Computed values

cubic Co-Ag compound Co₃Ag (space group Pm3̄m)
functional: r2SCAN meta-GGA
remark: doubtful: it includes the strain energy of another functional's geometry
alloy formation energy referenced to the Fm3̄m phases of silver and cobalt: 323.8 meV atom⁻¹

cubic Co-Ag compound CoAg₃ (space group Pm3̄m)
functional: WC
remark: doubtful: it includes the strain energy of another functional's geometry
alloy formation energy referenced to the Fm3̄m phases of silver and cobalt: 389.7 meV atom⁻¹